First-principles data

BaAg2MnV2O8 (space group #147); r²SCAN+U; calculated change in the smallest direct energy gap per unit volumetric strain 4.16 eV; d(log moment)/d(log volume) -0.05; bulk modulus B 86.0 GPa
BiCuS2 (space group #62); r²SCAN+rVV10; calculated change in the smallest direct energy gap per unit volumetric strain -1.67 eV; bulk modulus B 60.8 GPa
BaZnTeO5 (space group #15); DFT-r2SCAN; calculated change in the smallest direct energy gap per unit volumetric strain -6.41 eV; bulk modulus B 81.2 GPa
YBiO2Se (space group #11); DFT-r2SCAN; calculated change in the smallest direct energy gap per unit volumetric strain -0.28 eV; bulk modulus B 86.3 GPa
Sr8Co3N8 (space group #12); DFT-r2SCAN; calculated change in the smallest direct energy gap per unit volumetric strain 2.80 eV; d(log moment)/d(log volume) 1.02; bulk modulus B 58.2 GPa